Computed values

formula & system & method & remark & result \\
\hline
Mo (110), bare & reaction MoCl5 → MoCl4* + Cl* at a full inhibitor layer of tris(dimethylamino)(methyl)silane (bound by SiMe(NMe2)3 → SiC5H15N2* + C2H6N*; 1.3 per nm²), less one molecule per cell,, in-plane cell area 1.54 nm² & optB88-vdW//r2SCAN+rVV10 & not checked against measurements; other bonds change too & reaction energy to the adsorbed products, relative to the separated reactants -7.39 eV \\
reaction Ru(dmbd)* + O* → Ru(CH3C(CH)C(CH2)CH3)* + OH* on Ru(10-11) & dmbd: 2,3-dimethylbutadiene & rev-vdW-DF2 & this method puts whole depositions too far uphill & reaction energy with each species adsorbed separately 0.22 eV \\
amorphous SiO2 with 4.1 OH per nm² & reaction O-H* + Hf(NMe2)4 → O-Hf(NMe2)3* + HNMe2 (Hf(NMe2)4 = tetrakis(dimethylamido)hafnium) at a full inhibitor layer of (3-aminopropyl)triethoxysilane (bound by APTES + H* → SiC7H18NO2* + C2H6O; 1.4 per nm²), less one molecule per cell,, 1.45 nm² cell & optB88-vdW//r2SCAN+rVV10 & not checked against measurements; one patch of a glass that a learned potential made; the slab has a lower form & reaction energy to the adsorbed products, relative to the separated reactants -2.46 eV; energy of the separated products relative to the separated reactants -1.99 eV \\